Compound & Space group & System & Method & Mean density of states in a window of roughly ±0.2 eV centred on E_F [states/eV per atom] \\
\hline
Cu1 V3 & Cmmm, no. 65 & (010) slab, 5.8 Å thick layer & PBEsol & 1.168 \\